Compound  Case  Theory  Remark  Result
breakdown of CHCCHCHCC already adsorbed on ruthenium (10-11) into CCHCHCC* and CH*  -  optB88-vdW//rev-vdW-DF2  not checked against measurements  reaction energy (each species adsorbed separately) -0.51 eV
bare Mo(110)  reaction Ru(tmm)(CO)3 → C7H5O3Ru* + H* (by C-H scission; Ru(tmm)(CO)3 = tricarbonyl(trimethylenemethane)ruthenium) at a full inhibitor layer of (dimethylamino)trimethylsilane (bound by SiMe3(NMe2) → SiC5H14N* + ½ H2; 2.0 per nm²), 1.54 nm² cell  rev-vdW-DF2//r²SCAN+rVV10  not checked against measurements  reaction energy (from the separated reactants to the adsorbed products) -1.15 eV